Calculations on a Mo₃B₂(100) contact on MnF₂(101) with r2SCAN+rVV10 with HSE06 band edges (remark: this method failed a lab check: a barrier's change between two metals on one substrate) yield an electron barrier of 2.11 eV and a hole barrier of 2.71 eV.
Calculations on a Ni₃Si(110) contact on SrP(101̄0) with r2SCAN+rVV10 with HSE06 band edges (remark: this method failed a lab check: a barrier's change between two metals on one substrate) yield an electron barrier of 0.74 eV and a hole barrier of 0.39 eV.
With HSE06 with spin–orbit coupling, we obtain for Si/Si0.125Ge0.84375Sn0.03125 on Si(110) an electron barrier from the first layer into the second of 0.018 eV.
With DFT (r2SCAN), we obtain for LaNi₃ on Ge(111) an interface energy of -0.83 J/m².
With r2SCAN+rVV10, we obtain for the interface between Ag(001) and C(110) (diamond type) (remark: this method failed its lab check) a work of separation of 1.97 J/m², a work of adhesion (at most twice the metal's surface energy) of 1.97 J/m² and a contact angle of 59 degrees. When Ag on C (diamond) is measured, the work of adhesion is 0.45 J/m² (1273 K, liquid metal, wetting angle).
Calculations on a ThIr₅(101̄0) contact on InGaN₂(010) [wurtzite (10-10)] with r2SCAN+rVV10 with HSE06 band edges (remark: this method failed a lab check: a barrier's change between two metals on one substrate) yield an electron barrier of 0.25 eV and a hole barrier of 1.34 eV.
Calculations on the TiS₃(001)/SiC(110) [F4̄3m] interface with r2SCAN+rVV10 yield a work of separation of 0.95 J/m², a shortest distance across of 1.83 Å and an interface dipole of 0.15 eV.
Calculations on a Co(0001) contact to single-layer GaTe with r2SCAN+rVV10 with HSE06 band edges (remark: this method failed a lab check: a barrier's change between two contacts, against spectra) yield an electron barrier of 0.573 eV and a hole barrier of 1.549 eV.
With DFT (r2SCAN), we obtain for Ga_Si at the TiSi(001)/Si(111) interface (0.49 x 10^14 cm^-2) (remark: an idealized interface; this method failed its lab check) a shift of the electron barrier (doped less clean) of 0.10 eV.
Calculations on PbI2 on MoTe2 with r2SCAN+rVV10 yield a binding energy of 11.54 meV/Å², a spacing of 3.87 Å and an interface dipole of -0.03 eV.
Calculations on a MoSi₂(110) contact to single-layer WSi₂N₄ with r2SCAN+rVV10 with HSE06 band edges (remark: this method failed a lab check: a barrier's change between two contacts, against spectra) yield an electron barrier of 0.813 eV and a hole barrier of 1.882 eV.
With HSE06 with spin–orbit coupling, we obtain for the Si/Ge₀.₅₉₃₇₅Si₀.₄₀₆₂₅ heterojunction, coherently strained to (001)-oriented Si₀.₇₅Ge₀.₂₅ an electron barrier from the first layer into the second of 0.368 eV, a hole barrier from the first layer into the second of -0.495 eV, a computed first layer's gap of 0.961 eV and a computed second layer's gap of 0.834 eV.
Calculations on cubic ZnS(110) with a GaP(110) overlayer with hybrid DFT (HSE06) yield a valence offset (film less substrate) of 1.12 eV. As measured, the interface of ZnS with GaP has a valence band offset of 0.83 eV (GaP's edge is the higher).
With r2SCAN+rVV10 with HSE06 band edges, we obtain for an YbIn(110) contact on cubic GaN(110) (remark: this method failed a lab check: a barrier's change between two metals on one substrate) an electron barrier of 0.87 eV and a hole barrier of 2.13 eV.
With r2SCAN+rVV10, we obtain for CuGaSe₂(101) with a ZnGeAs₂(101) overlayer, coincidence cell 2 (remark: this method missed its lab check) a valence offset (film less substrate) of 0.07 eV and a conduction offset (film less substrate) of 0.09 eV.
With DFT (r2SCAN), we obtain for LaB₆ on Si(111) an interface energy of 1.74 J/m².